Computed values

When gaseous OH (name: hydroxyl radical) is calculated with B2GP-PLYP-D3(BJ)//ωB97X-D3(BJ), the adiabatic electron affinity (EA_a) is 1.74 eV. When gaseous ZrCp(NMe2) (name: (cyclopentadienyl)(dimethylamido)zirconium) is calculated with PBE0-D3(BJ)//ωB97X-D3(BJ) (remark: not checked against measurements; a ground state's spin is unsure), the adiabatic electron affinity (EA_a) is 0.36 eV and the VDE of the anion is 0.37 eV. When gaseous Mo(NtBu)Me2 (name: (tert-butylimido)dimethylmolybdenum) is calculated with B2GP-PLYP-D3(BJ)//ωB97X-D3(BJ) (remark: not checked against measurements; a ground state's spin is unsure), the adiabatic electron affinity (EA_a) is 0.83 eV. When gaseous Ti(NMe2)3 (name: tris(dimethylamido)titanium) is calculated with PBE0-D3(BJ)//ωB97X-D3(BJ) (remark: not checked against measurements; a ground state's spin is unsure), the adiabatic electron affinity (EA_a) is 0.08 eV and the VDE of the anion is 0.54 eV. When gaseous Cu(acac)(CO) (name: (acetylacetonato)(carbonyl)copper) is calculated with ωB97M-V//ωB97X-D3(BJ) (remark: not checked against measurements; the ion is at best metastable), the adiabatic electron affinity (EA_a) is -0.04 eV and the VDE of the anion is 0.39 eV. We ran ωB97M-V//ωB97X-D3(BJ) on gaseous Si(nBu)F (name: butylfluorosilicon) (remark: not checked against measurements) and found that its adiabatic electron affinity (EA_a) is 0.34 eV. When gaseous InCl(NC4H8) (name: chloro(pyrrolidino)indium) is calculated with ωB97M-V//ωB97X-D3(BJ) (remark: not checked against measurements), the adiabatic electron affinity (EA_a) is 2.46 eV. We ran ωB97M-V//ωB97X-D3(BJ) on gaseous SeEt2 (name: diethylselenium) (remark: not checked against measurements; the ion is at best metastable) and found that its adiabatic electron affinity (AEA) with the anion as a loose complex of fragments is -0.64 eV and its anion VDE (anion is a weakly bound complex of fragments) is 1.91 eV. We ran ωB97M-V//ωB97X-D3(BJ) on gaseous Co(OH2) (name: aquacobalt) (remark: not checked against measurements) and found that its adiabatic electron affinity (AEA) with the anion as a loose complex of fragments is 0.76 eV. When gaseous AlMe2(py) (name: dimethyl(pyridine)aluminium) is calculated with ωB97M-V//ωB97X-D3(BJ) (remark: not checked against measurements; a ground state's spin is unsure; spin-contaminated), the adiabatic electron affinity (EA_a) is 0.23 eV. We ran CCSD(T)//ωB97X-D3(BJ) on gaseous BMe2I (name: iododimethylborane) (remark: not checked against measurements; the ion is at best metastable) and found that its adiabatic electron affinity (EA_a) is 0.07 eV and its VDE of the anion is 0.91 eV. When gaseous CHF2CF2 (name: 1,1,2,2-tetrafluoroethyl radical) is calculated with r2SCAN-D4//ωB97X-D3(BJ) (remark: this method's mean absolute error is over its lab check's limit), the adiabatic electron affinity (EA_a) is 1.37 eV. We ran B2GP-PLYP-D3(BJ)//ωB97X-D3(BJ) on gaseous CH2CHO (name: vinoxy radical) and found that its adiabatic electron affinity (EA_a) is 1.81 eV. When gaseous BCl(OH2) (name: aquachloroboron) is calculated with PBE0-D3(BJ)//ωB97X-D3(BJ) (remark: not checked against measurements; the ion is at best metastable), the adiabatic electron affinity (EA_a) is 0.58 eV and the VDE of the anion is 0.88 eV. When gaseous CoCp(CO)(NH3) (name: ammine(carbonyl)(cyclopentadienyl)cobalt) is calculated with ωB97M-V//ωB97X-D3(BJ) (remark: not checked against measurements; a ground state's spin is unsure; spin-contaminated), the adiabatic electron affinity (AEA) with the anion as a loose complex of fragments is 0.54 eV. When gaseous BO2 (name: boron dioxide) is calculated with r2SCAN-D4//ωB97X-D3(BJ) (remark: this method's mean absolute error is over its lab check's limit), the adiabatic electron affinity (EA_a) is 4.05 eV.